{"compound": "β-magnesium chloride", "space_group": "P-3m1", "system": "2D sheet, 2-layer-thick film", "method": "rSCAN", "electron affinity [eV]": 1.92}